Simulation summary

compound & symmetry & system & functional & remark & specific surface energy [J/m2] \\
\hline
CaAl$_{2}$Si$_{2}$(11$\bar{2}$0) slab & P$\bar{3}$m1 & 4.2 Å film & DFT-PBE & - & 0.9 \\
InGaAlAs$_{3}$(010) slab & Imm2 & 8.2 Å film & PBE+rVV10L & doubtful: it includes the strain energy of another functional's geometry & 0.7 \\
Zn5S3Se2 & C2 & (100) surface, 17.3 Å film & r2SCAN+D3(BJ) & doubtful: it includes the strain energy of another functional's geometry & 1.1 \\
CoCu$_{2}$(110) slab & I4/mmm & 6.9 Å film & DFT-r2SCAN & doubtful: it includes the strain energy of another functional's geometry & 1.9 \\
MoCoSi(110) slab & F$\bar{4}$3m & 5.8 Å film & PET-OMat-S (machine-learned potential) & - & 2.0 \\
Sc$_{5}$InN$_{6}$(100) slab & C2/m & 4.8 Å film & DFT-PBE & doubtful: it includes the strain energy of another functional's geometry & 3.1 \\
Mo$_{3}$InTe$_{3}$(0001) slab & P6$_{3}$/m & 11.5 Å film & DFT-PBE & - & 0.7 \\
L10 NiFe(110) slab & - & 7.0 Å film & PET-OMat-S (machine-learned potential) & - & 2.5 \\
VSiC$_{2}$(11$\bar{2}$0) slab & P3m1 & 7.8 Å film & DFT (LDA) & doubtful: it includes the strain energy of another functional's geometry & 2.5 \\
Ta$_{2}$NbGe$_{6}$(001) slab & C222 & 13.5 Å film & DFT-PBEsol & - & 2.0 \\
SnGeO$_{4}$(010) slab & Cmmm & 10.0 Å film & PW91 & doubtful: it includes the strain energy of another functional's geometry & 1.0 \\
RhSn(001) slab & P2$_{1}$3 & 7.7 Å film & DFT-PBE & doubtful: it includes the strain energy of another functional's geometry & 0.9 \\